{"compound": "wurtzite ZnO", "space_group": "P6_3mc, No. 186", "system": "vacancy–In defect pair (V_Zn–In_Zn), charge 0, spin 1/2, about C1 symmetry, nucleus: Zn with 4 O at 1.96 to 1.98 Å, 4.8 Å from the atom with the most spin", "method": "DD-PBE0 on HSE06 geometries", "⁶⁷Zn electric quadrupole coupling e²qQ/h [MHz]": -2.59, "spin density integrated over the atom's Voronoi cell [electrons]": 0.001}
{"compound": "Al(CH3)2* on Al-terminated RuAl(100)", "method": "optB88-vdW//rev-vdW-DF2", "remark": "the same calculation in rev-vdW-DF2 missed its lab check", "formation energy with Al(s), CH4(g) and H2(g) as reference states [eV]": 0.69}